Calculated properties

vdW-DF2 predicts that SiH2 adsorbed on bare Ru(0001) (coverage 0.99 per nm², intact) (remark: partly dissociated, with a bond stretched by over 18%; at best metastable, as a reacted form is lower in r2SCAN+rVV10) has a shortest Si(adsorbate)-Ru(surface) bond length of 2.42 Å. rev-vdW-DF2 gives SiH4 on CsCl-structured RuSi(110), mixed Ru/Si termination (remark: some starts fell apart, so it may be short-lived) a shortest adsorbate-to-substrate Si–Ru bond distance of 2.46 Å, a shortest adsorbate-to-substrate H–Ru bond distance of 1.69 Å and a d_max(Si-H) within the adsorbate of 1.80 Å.